Computed values

Task: estimate the HSE06 result for As at the Hf position in baddeleyite-type hafnium dioxide (remark: the host's gap may be too narrow; this method missed its lab check).
Answer: (+/-) CTL above the VBM 2.33 eV and (+/-) CTL below the CBM 3.36 eV

Task: estimate the ωB97M-V//ωB97X-D3(BJ) result for F atom loss from gaseous RuF₃(OH) to form RuF₂(OH) (remark: not checked against measurements; a ground state's spin is unsure).
Answer: bond dissociation energy D_0 3.31 eV

Q: What does r2SCAN on HSE06 geometries give for Na at the Ga position in GaN (gallium mononitride) (charge -1, spin 1/2, about Cs symmetry, nucleus: N with 3 Ga at 1.94 to 1.95 Å and 1 Na at 2.26 Å, with the most spin) (remark: in a test radical the isotropic part was over 25% off the all-electron value)?
A: The isotropic part of the nitrogen-14 hyperfine tensor is 46.8 MHz and the ¹⁴N dipolar HFCC A_dip (A∥ = A_iso + 2A_dip) is 33.3 MHz.

Q: What does RPBE ΔSCF on r2SCAN+rVV10 geometries give for a C atom (in C5H2F5O2; bonded to 3 F and C) of reacted hexafluoroacetylacetone (enol) (split into C5H2F5O2 (on Ti) and F (on Ti)) on TiN(100) (clean surface) (adsorbate coverage of 0.86 per nm²) (remark: not checked against measurements; other products may be lower)?
A: The core-level C 1s binding-energy shift (relative to C bonded to 3 F and C in gaseous Hhfac, 1.32, 1.34, 1.35 and 1.54 Å from its heavy neighbours, after adding the adsorbate-free surface's work function) is -3.83 eV.

Q: What does ωB97M-V//ωB97X-D3(BJ) give for gaseous IrHCl2 (name: dichlorohydridoiridium) (remark: the singlet is spin-contaminated, so the true gap is probably about twice this)?
A: The relative electronic energy of the singlet (triplet = 0) is 0.23 eV.

Q: What does PBEsol ΔSCF on r2SCAN+rVV10 geometries give for an F atom (in a molecule with no bond to the surface; bonded to C; one of 6 alike) of intact adsorbed hexafluoroacetylacetone (enol) on non-crystalline SiO₂ carrying 4.1 OH per nm² of surface (adsorbate coverage of 0.69 per nm²) (remark: not checked against measurements; one small patch, and a learned potential made the glass; the surface is metastable, as it has a lower form)?
A: The chemical shift ΔE_b of the F 1s photoelectron line against C-bonded F (1.34 Å from its heavy-atom neighbour) in hexafluoroacetylacetone vapour is -0.71 eV.

Task: estimate the r2SCAN+rVV10 result for the reaction Hf* + 4 F* + 2 SiBr4(g) → Hf vacancy + HfF2Br2(g) + 2 SiFBr3(g) at a top Hf atom (originally bonded to already come out onto the surface, 6.3 Å from its site, and has 6 F) on fluorinated monoclinic HfO2(-111), with 18.3 F per nm² (in a rebuilt form of the surface, 1.31 nm² cell) (remark: this method missed its lab check on which materials etch; the surface has many rebuilt forms, and lower ones may exist; the surface is metastable, as it has a lower form).
Answer: overall reaction energy, normalised to the number of atoms removed 2.12 eV

Task: estimate the rev-vdW-DF2 result for cyclo[C(CC)CCHCHCHCH](ads) on Mo(111).
Answer: sum of net atomic Bader charges over the adsorbate -2.29 e, work function shift on adsorption at 1 adsorbate per 1.2 nm² -0.19 eV and highest harmonic vibrational frequency of the adsorbate 3094 cm^-1

Q: What does ωB97M-V/SMD//B3LYP-D4 with 12 explicit outer waters give for the aqueous equilibrium [Fe(C2H7O7P2)(H2O)4]²⁺ + H2O ⇌ [Fe(C2H6O7P2)(H2O)5]⁺ + H⁺ (ligand, in any protonation state: 1-hydroxyethane-1,1-diphosphonate) (remark: this method missed its lab check; the method's mean absolute error on like measurements is 1.6 log units)?
A: The pK_a at 25 °C is 2.4 and the standard Gibbs free energy of reaction at 25 °C is 13.8 kJ mol⁻¹.

Task: estimate the HSE06 result for a Si DB backed by three N atoms near the interface of Si₃N₄ with the polar faces of GaN (depth 1.0 Å in a-Si₃N₄ from interface 2 with the N face (000-1) of GaN) (remark: one site in one model).
Answer: spin-only total magnetic moment of the supercell, charge state -1 0.00 μB, closest-neighbor bond length of the Si atom, to N, charge state -1 1.859 Å and net atomic charge on the Si atom from IAO population analysis, charge state -1 0.66 e

Task: estimate the CCSD(T)//PBE0-D3(BJ) result for the gas-phase reaction Ti(OMe)3(OiPr) → Ti(OMe)3 + OiPr (remark: not checked against measurements).
Answer: bond dissociation enthalpy (BDE) at 298 K 410.1 kJ mol⁻¹

Q: What does r2SCAN+rVV10 give for a 5-layer stack of WS2 in AbA BcB CbC BaB AcA stacking (anion positions in capital letters, lowest atomic plane first) (remark: not checked against measurements)?
A: The areal binding energy per interlayer interface is 22.42 meV/Å², the dipole potential step (upper vacuum relative to lower vacuum) is -163.6 mV and the perpendicular 2D polarization P_⊥ (positive from bottom to top) is -1.449 pC/m.

Q: What does r2SCAN+rVV10//rev-vdW-DF2 give for the reaction C2* → 2 C* on Si-terminated C54-TiSi2(111) (remark: not checked against measurements; the surface itself rearranges)?
A: The reaction energy at infinite separation of the adsorbed species is -0.58 eV.

Task: estimate the r2SCAN ΔSCF on r2SCAN+rVV10 geometries result for a C atom (in C5MoO5; bonded to O and Mo, and to 2 Ru and Al of the surface) of reacted Mo(CO)6 (split into C5MoO5 (on Al and Ru) and CO (on Al and Ru)) on bare RuAl(110) (coverage 1.00 per nm²) (remark: its lab check passed, but had no case like this; other products may be lower).
Answer: C 1s binding energy (referenced to the Fermi level, calibrated to one measured line) 285.01 eV

Q: What does r2SCAN+rVV10 give for the etch step HBr(g) → Br (on 3 Y) + H (on 1 O) (HBr splitting its H-Br bond, starting over Y and O) on fluorinated bixbyite Y2O3(111), with 3.1 bridging F per nm² (1.94 nm² cell)?
A: The ΔE_ZPE for forming the product from the separated reactants is 0.15 eV.

Q: What does HSE06-D3(BJ)//r2SCAN+rVV10 give for the reaction O-H* + HfCl4 → O-HfCl3* + HCl at a full inhibitor layer of butylphosphonic acid (bound by BuPO3H2 + OH* → PC4H10O3* + H2O; 5.4 per nm²), less one molecule per cell, on non-crystalline Al₂O₃ with 7.2 surface OH groups per square nanometer (slab cell with a surface area of 1.11 nm²) (remark: not checked against measurements; one patch of a glass that a learned potential made; the reference layer relaxed to a lower form; the slab has a lower form)?
A: The ΔE_rxn (separated reactants → separated products) is 0.13 eV.